crystal  space group  system  theory  remark  result
intermetallic Al₆Re  Cmcm  0.2 atomic percent excess rhenium  PBEsol + transition-state theory with r²SCAN vibrations  the same calculation in r2SCAN missed its lab check on diffusion in compounds; a lower path may exist  Arrhenius activation energy of the c-axis mass-transport diffusion coefficient of Re (not the tracer coefficient) at 300 °C 2.80 eV; log10 of the mass-transport (non-tracer) diffusion coefficient of Re along the c axis in cm²/s at 100 °C -39.5; log10 of the mass-transport (non-tracer) diffusion coefficient of Re along the c axis in cm²/s at 300 °C -26.3; log10 of the mass-transport (non-tracer) diffusion coefficient of Re along the c axis in cm²/s at 400 °C -22.6
the gas-phase silylation Sc(N(CH3)2)3 + Si2H6 → Sc(N(CH3)2)2(SiH3) + SiH3N(CH3)2  -  -  ωB97M-V//ωB97X-D3(BJ)  not checked against measurements  ΔHTS (298 K, singlet, step 2 of 2, vs. separated reactants) -13.1 kJ/mol
bare hexagonal La2O3(0001)  -  etch step Cl2(g) → Cl (on 1 La) + Cl (on 2 La and 1 O) (Cl2 breaking its Cl-Cl bond), 1.20 nm² cell  HSE06-D3(BJ)//r²SCAN+rVV10  not checked against measurements; the molecule's bond ends only stretched, and its full parting wasn't followed  reaction energy ΔEr (product relative to isolated reactants) -1.17 eV
cubic Dy₂O₃  -  gold interstitial  r2SCAN  this charge state isn't settled  minimum Au–O interatomic distance in charge state -2 2.49 Å
Cu  Fm3̄m  randomly placed W atoms on Cu sites, 5.8 for every 100 atomic sites of the perfect crystal  r²SCAN on PBEsol geometries  -  electronic density of states at the Fermi energy, N(EF) 0.38 states/(eV atom)
gas-phase proton-transfer reaction TaFI₄ + HF → TaF₂I₃ + HI  -  -  transition-state theory with Eckart tunneling on r²SCAN-D4//ωB97X-D3(BJ)  the same calculation in ωB97M-V missed its lab check on rates  log10 k at 100 °C (high-pressure limit, k in cm³ molecule⁻¹ s⁻¹) -11.8; log10 k at 200 °C (high-pressure limit, k in cm³ molecule⁻¹ s⁻¹) -12.0; log10 k at 300 °C (high-pressure limit, k in cm³ molecule⁻¹ s⁻¹) -12.2; log10 k at 400 °C (high-pressure limit, k in cm³ molecule⁻¹ s⁻¹) -12.2
thermal ALD of MoSi₂ on Mo/Si-terminated tetragonal MoSi₂(110) from MoBr₄, then SiH₃N(CH₃)₂  -  doses: 10 Pa for 2 s then 100 Pa for 10 s, with 5 s purges  a mean-field microkinetic model on optB88-vdW//rev-vdW-DF2 (worse than guessing on published processes)  this model missed its lab check; growth from the precursor alone may be false; saturation is unsure, as dense layers rebuild the surface; self-limited growth, with solid C favoured  net areal density of Mo atoms added per cycle at 300 °C 9.4 atoms/nm²; net areal density of Si atoms added per cycle at 300 °C 19 atoms/nm²
gas-phase abstraction Mo(PhMe)2 + CH3 → Mo(cyclo[C(CH2)CHCHCHCHCH])(PhMe) + CH4  -  -  ωB97M-V//ωB97X-D3(BJ)  this method missed its lab check on activation energies  enthalpy of activation at 298 K (doublet pathway, from separated reactants) 50.0 kJ/mol
amorphous In-Ga-O with In:Ga = 2:1  -  O atom (bonded to 2 In and 1 Ga at 1.81 to 2.18 Å), pristine structure from quench run 3  HSE06 on r²SCAN geometries  such values missed their lab check; a learned potential made the glass  ¹⁷O quadrupole coupling C_Q (eQV_zz/h) 5.52 MHz
(110)-oriented silicon in which every top surface atom carries one H atom  -  etch step H2O2(g) → H2O (near the surface, with no covalent bond to it) + O (on the site's own Si and its neighbour Si), with the surface's Si-Si parted (the first reaction of H2O2 near the Si-Si back bond of (*Si)(*SiH)SiF2; once the site has reacted with 1 HF), A_cell = 1.25 nm²  r²SCAN+rVV10  not checked against measurements  binding energy of the reactant to the surface (negative if bound) -0.36 eV; reaction energy ΔEr (product relative to isolated reactants) -5.62 eV
MoCl5 adsorbed on fluorinated rutile TiO2(110), with 5.2 terminal F and 5.2 bridging F per nm²  -  coverage 0.87 per nm², intact  RPBE-D3//r²SCAN+rVV10  not checked against measurements; the gap nearly closes, so it's sensitive to the cell and method; depends on the slab's thickness; the surface is metastable, as it has a lower form  Ead (negative values indicate attraction to the surface) -0.64 eV
diamond-cubic Ge  Fd3̄m  defect pair of a single vacancy and gallium on a lattice site, at the measured lattice, charge -2, spin 1/2, about Cs symmetry, nucleus: Ga with 3 Ge at 2.43 Å, part of the defect, 3.73 Å from the atom with the most spin  HSE06  probably depends on the cell's size; sensitive to the k-mesh; the isotropic part lacks core polarization  isotropic hyperfine parameter a(⁶⁹Ga) -14.0 MHz; Ga-69 dipolar hyperfine constant A_dip (A∥ = A_iso + 2A_dip) 2.21 MHz
perovskite KNbO3  -  (110) film at -2% biaxial strain, space group Amm2, pseudocubic axes a ≤ b, single domain at 0 K and fixed strain  r²SCAN+rVV10 with its own Born charges and ε∞  this method missed its lab check; the cell is polar, so this may be a frozen ferroelectric's response  static κ along the a axis 29.9; total (electronic + ionic) dielectric constant along b 29.9; static permittivity parallel to the c axis 184
an extra Ir atom in hydrogenated amorphous silicon carbide (SiC:H) with 42% H  -  charge 0, mean over cells' lowest sites  r2SCAN  this method missed its lab check; the glass is a bond-switching model; charge or spin leaves the guest in some cells  d_min(Ir–X), X = any neighbouring atom 1.97 Å
single sodium atom on the TiN(111) surface capped by a full NH monolayer at the lattice sites of the next nitrogen layer  -  -  RPBE  the same calculation in r2SCAN+rVV10 missed its lab check on metal adatoms; an idealized termination  adsorption energy relative to the free atom (negative = bound) -0.792 eV
m-ZrO₂ (1̄11) slab in vacuum (P21/c, 6 cation layers)  -  2×1, bare, 1 Si for Zr per cell (89 Å²), dopants in the cation layer just beneath the outermost one  LDA on r²SCAN+rVV10 geometries  not checked against measurements  energy of solution of silicon from α-cristobalite, releasing monoclinic ZrO₂ 1.864 eV per Si; change in vacuum-level offset upon doping (face nearer the dopants minus far face) -0.06 eV
CCHNH adsorbed on the Co/Si-terminated CoSi₂(110) surface  -  -  RPBE//rev-vdW-DF2  the same calculation in rev-vdW-DF2 missed its lab check  reaction energy to form it from the gases CH₄, NH₃ and H₂ 3.62 eV
Ga vacancy near the interface between Al₂O₃ and In₀.₅Ga₀.₅As(110)  -  5.0 Å into the In0.5Ga0.5As from interface 1, the upper (110) face of In0.5Ga0.5As against Al2O3, at a site bonded to 4 As, Fermi level at the VBM of In0.5Ga0.5As, against α-Ga  HSE06  one site in one model; not converged with the cell's size; a hybrid's energy for a metal is a doubtful reference; not checked against measurements  formation energy (q = -2) 3.80 eV
intermediate of the gas-phase ligand exchange ScCp2Cl + Al(CH3)3 → Sc(CH3)CpCl + Al(CH3)2Cp  -  spin multiplicity 1, containing both the breaking and the forming bonds  ωB97M-V//ωB97X-D3(BJ)  not checked against measurements  H(298 K) − ΣH(free reactants, 298 K) -32.8 kJ/mol
decomposition of SiH₂Cl₂* to SiH₂Cl* + Cl* over silicon-terminated NbSi₂(101̄2) with preadsorbed fluorine (16.3 atoms/nm²)  -  slab cell with a surface area of 1.53 nm²  r²SCAN+rVV10//rev-vdW-DF2  the same calculation in rev-vdW-DF2 missed its lab check on clean surfaces' barriers; the surface itself rearranges; the layer rearranges into a lower form than its reference; it may split as it lands; the layer has a lower arrangement that the search missed; the barrier may be far too high, as the path may not begin at the reactant's lowest pose; counts from the reactant's rearranged layer; the top may be too high, as its layer is in a higher form than the reactant's; may include a further rebuilding of the surface  activation energy (Ea) relative to the adsorbed reactant state 5.93 eV
In-Ga-Zn oxide (amorphous, 1:4:1 metal atomic ratio)  -  O atom (bonded to 3 Ga; 2.53 Å from the defect) at interstitial H (charge +1; as a hydroxyl; nearest metals Ga at 2.5 Å, Ga at 2.5 Å, Ga at 2.8 Å, Ga at 2.8 Å and In at 3.0 Å)  HSE06 on r²SCAN geometries  such values missed their lab check; a learned potential made the glass  ¹⁷O quadrupole coupling C_Q (eQV_zz/h) 5.85 MHz
Al_3 cluster on monolayer MoSe₂  -  most stable cluster geometry obtained, surface reaction not included  rev-vdW-DF2  the same calculation in r2SCAN+rVV10 missed its lab check  per-atom dissociation energy of the supported cluster into isolated adatoms 0.37 eV; energy required to detach a single atom from the cluster onto the bare surface as an isolated adatom 0.73 eV; formation energy per atom relative to the bulk metal 1.61 eV; binding energy per atom relative to free atoms (positive = bound) 1.74 eV
Al(N(CH3)2)Cl2 adsorbed on Al/Cu-terminated θ-CuAl2(101)  -  -  rev-vdW-DF2  this method missed its lab check  adsorption energy, with more negative values meaning stronger binding -2.12 eV; formation energy with Al(s), CH₄(g), NH₃(g), HCl(g) and H₂(g) as reference species -2.66 eV
AlN(0001) slab with three F adatoms per four first-layer Al atoms  -  F atom (bonded to Al of the surface) of reacted CF2 (split into C (on Al and N) and 2 × F (on Al)), at a coverage of 1.00/nm²  r²SCAN on r²SCAN+rVV10 geometries  the slab has an unscreened polarization field; other products may be lower  ground-state q_Bader(F) -0.86 e; Q_Bader of F (final state, incl. core-hole charge) -0.02 e; Bader electrons gained by the adsorbate upon core-hole creation (overestimates the charge transfer) 0.12
hydroxylated wurtzite ZnO(0001), with 5.6 bridging OH per nm²  -  reaction O-H* + InCp → O-In* + CpH (first ligand exchange), 1.08 nm² cell  RPBE//r²SCAN+rVV10  not checked against measurements; a bond of the adsorbed molecule has already changed; the polar slab has an unscreened field  binding energy before reaction (negative if bound) -0.54 eV
amorphous Ga-Zn-O with Ga:Zn = 5:1  -  O atom (bonded to 3 Ga; 1.89 Å from the defect) at interstitial H (charge -1; as a hydroxyl; nearest metals Ga at 2.2 Å, Zn at 2.5 Å, Ga at 2.5 Å, Ga at 2.7 Å and Ga at 3.1 Å)  HSE06 on r²SCAN geometries  such values missed their lab check; a learned potential made the glass; metals trap two of the electrons; includes a lasting rearrangement of the glass  ¹⁷O quadrupole coupling C_Q (eQV_zz/h) 4.60 MHz
added Ti atom in a-HfAl₂O₅  -  in charge state +4, mean value across supercells  r²SCAN+rVV10 on r²SCAN geometries  not checked against measurements; a learned potential made the glass; a lower path may be missing  ΔE‡ for 10 Å migration from the lowest-energy site 4.95 eV
aqueous cleavage of the Si-O bond of Si(OH)3-OPO(OH)2 (a cluster model of phosphosilicate glass) by OH⁻ with N(CH3)4⁺  -  associative route in 1 M pre-associated etchant with 3 extra explicit solvent waters  LC-ωPBE-D3(BJ)/SMD//B3LYP-D4  this method missed its lab check  Gibbs free energy of the reactant complex relative to the separated reactants at 25 °C -99.3 kJ/mol; G(TS1) − G(separated reactants) for Si–O bond formation with H transfer at 25 °C -54.5 kJ/mol; G(adduct intermediate) − G(separated reactants) at 25 °C -60.9 kJ/mol; G(TS2) − G(separated reactants) for the Si–O bond-breaking step at 25 °C -47.7 kJ/mol; relative Gibbs energy of the post-reaction complex (25 °C, separated reactants as zero) -96.2 kJ/mol
W  Im3̄m  free-standing 4.94 nm thick (110) film, 22-layer slab  PBEsol on rescaled r²SCAN geometries  this method missed its lab check on elements' work functions  workfunction ϕ 4.89 eV
F-terminated diamond(100)-(2×1) with one F per dimer atom  -  etch step H(g) → H (on its neighbour C), with the surface's C-C parted (the first reaction of H• near the C-C back bond of (*C)2(*CF)CF), 1.01 nm² slab cell  HSE06-D3(BJ)//r²SCAN+rVV10  not checked against measurements  initial-state adsorption energy E_ads (negative values indicate binding) -0.02 eV; ΔE from the separated reactants to the product 0.75 eV
α-cristobalite SiO₂(101) at a hydroxyl coverage of 4.9 nm⁻² (one OH per silanol Si)  -  reaction Y-O-H* + Zr(NMe2)4 → Y-O-Zr(NMe2)3* + HNMe2 (next cycle's ligand exchange; following O-H* + YCp3 → O-Y(C5H5)2* + CpH and then O-Y(C5H5)2* + H2O → O-Y(C5H5)(OH)* + CpH and then O-Y(C5H5)(OH)* + H2O → O-Y(OH)2* + CpH; the grafted Y is bonded to three O and one OH of the surface), A_cell = 1.63 nm²  RPBE//r²SCAN+rVV10  r2SCAN+rVV10 missed its lab check on barriers; a barrierless path may exist; a lower path may exist; a surface group had already gained or lost an atom, unlike in the equation; the starting fragment isn't quite the equation's  activation energy Ea measured from the adsorbed state 0.47 eV; energy of the activated complex with the isolated reactants taken as zero 0.15 eV; ΔE‡_rev (adsorbed products → TS) 0.95 eV; overall barrier for reaction and desorption, taken as the largest uphill energy difference from any earlier to any later state 0.47 eV
unmodified aluminum (111)  -  ordered monolayer of the alkyne C8H6 (R-C≡CH → RCC* + ½ H2, R = phenyl), packing density 4.15 molecules/nm², 2 per supercell  optB88-vdW on rev-vdW-DF2 geometries  not checked against measurements; noisy by about 0.05 eV  work function of the surface without the monolayer 4.21 eV